{"formula": "(100)-oriented AgCd2AlO4 surface", "sg": "I-42m", "case": "t_film = 7.6 Å", "xc": "MACE-MPA-0 (machine-learned potential)", "specific surface energy [J/m^2]": 1.0}
{"formula": "(100)-oriented CaMnRuGe2 surface", "sg": "I-4m2", "case": "t_film = 4.0 Å", "xc": "PET-OMat-S (machine-learned potential)", "specific surface energy [J/m^2]": 1.3}
{"formula": "La2Ni2GeSi", "sg": "P-6m2", "case": "(11-20) surface, 4.1 Å film", "xc": "HISS", "remark": "doubtful: it includes the strain energy of another functional's geometry", "specific surface energy [J/m^2]": 1.3}
{"formula": "(110)-oriented KNa2P surface", "sg": "Fm-3m", "case": "t_film = 5.1 Å", "xc": "SCAN+rVV10", "remark": "doubtful: it includes the strain energy of another functional's geometry", "specific surface energy [J/m^2]": 0.4}
{"formula": "(0001)-oriented Mn3C2 surface", "sg": "R-3c", "case": "t_film = 4.4 Å", "xc": "PET-OMat-S (machine-learned potential)", "specific surface energy [J/m^2]": 2.5}
{"formula": "(110)-oriented Zr3Ga7 surface", "sg": "C2/m", "case": "t_film = 7.7 Å", "xc": "DFT (r2SCAN)", "specific surface energy [J/m^2]": 1.4}
{"formula": "TlInSe", "sg": "C2/m", "case": "(100) surface, 16.2 Å film", "xc": "DFT (LDA)", "remark": "doubtful: it includes the strain energy of another functional's geometry", "specific surface energy [J/m^2]": 0.4}
{"formula": "(010)-oriented SnZrS3 surface", "sg": "Pnma", "case": "t_film = 7.4 Å", "xc": "hybrid DFT (HSE06)", "specific surface energy [J/m^2]": 0.5}
{"formula": "In3GaP2Sb2", "sg": "R3m", "case": "(11-20) surface, 6.5 Å film", "xc": "DFT (PBEsol)", "specific surface energy [J/m^2]": 0.6}
{"formula": "(101)-oriented Co2CuAl3 surface", "sg": "P4/mmm", "case": "t_film = 10.8 Å", "xc": "HSE12s", "remark": "doubtful: it includes the strain energy of another functional's geometry", "specific surface energy [J/m^2]": 2.3}
{"formula": "(010)-oriented Pd3CuGa2 surface", "sg": "Ibam", "case": "t_film = 13.1 Å", "xc": "DFT (PBEsol)", "specific surface energy [J/m^2]": 1.2}
{"formula": "(110)-oriented Ti3GaO surface", "sg": "Cmcm", "case": "t_film = 5.9 Å", "xc": "DFT (LDA)", "remark": "doubtful: it includes the strain energy of another functional's geometry", "specific surface energy [J/m^2]": 2.3}
{"formula": "(001)-oriented NiBi2 surface", "sg": "Pa-3", "case": "t_film = 9.7 Å", "xc": "r2SCAN+rVV10", "remark": "doubtful: it includes the strain energy of another functional's geometry", "specific surface energy [J/m^2]": 0.6}
{"formula": "(110)-oriented Ti2CrAg surface", "sg": "P4/mmm", "case": "t_film = 8.5 Å", "xc": "r2SCAN+rVV10", "remark": "doubtful: it includes the strain energy of another functional's geometry", "specific surface energy [J/m^2]": 2.3}
{"formula": "(010)-oriented La5NiTe2 surface", "sg": "Pbam", "case": "t_film = 6.3 Å", "xc": "DFT (PBEsol)", "specific surface energy [J/m^2]": 0.8}
{"formula": "Sc4Ru3Fe", "sg": "I4/mmm", "case": "(100) surface, 6.7 Å film", "xc": "DFT (PBEsol)", "specific surface energy [J/m^2]": 2.0}
{"formula": "(001)-oriented BiRhO3 surface", "sg": "Pnma", "case": "t_film = 8.0 Å", "xc": "DFT (PBEsol)", "specific surface energy [J/m^2]": 1.0}
{"formula": "(110)-oriented Nb8In surface", "sg": "I4/mmm", "case": "t_film = 6.9 Å", "xc": "optB88-vdW", "remark": "doubtful: it includes the strain energy of another functional's geometry", "specific surface energy [J/m^2]": 2.6}
{"formula": "lead hafnate (PbHfO3)", "sg": "R-3", "case": "(11-20) face, t_film = 8.5 Å", "xc": "PET-OMat-S (machine-learned potential)", "specific surface energy [J/m^2]": 0.7}
{"formula": "(110)-oriented SrH4N2 surface", "sg": "I4_1/amd", "case": "t_film = 9.6 Å", "xc": "rSCAN", "remark": "doubtful: it includes the strain energy of another functional's geometry", "specific surface energy [J/m^2]": 0.4}
{"formula": "(11-20)-oriented MgSc2N surface", "sg": "P6_3/mmc", "case": "t_film = 4.8 Å", "xc": "DFT (PBEsol)", "specific surface energy [J/m^2]": 1.5}
{"formula": "(10-10)-oriented Sc6PdSi2 surface", "sg": "P-62m", "case": "t_film = 18.9 Å", "xc": "hybrid DFT (HSE06)", "remark": "doubtful: it includes the strain energy of another functional's geometry", "specific surface energy [J/m^2]": 1.2}
{"formula": "(110)-oriented MnNiN2 surface", "sg": "I-42d", "case": "t_film = 7.5 Å", "xc": "hybrid DFT (HSE06)", "remark": "doubtful: it includes the strain energy of another functional's geometry", "specific surface energy [J/m^2]": 1.1}
{"formula": "(100)-oriented IrRhNi2 surface", "sg": "I-4m2", "case": "t_film = 5.4 Å", "xc": "SevenNet-0 (machine-learned potential)", "specific surface energy [J/m^2]": 2.3}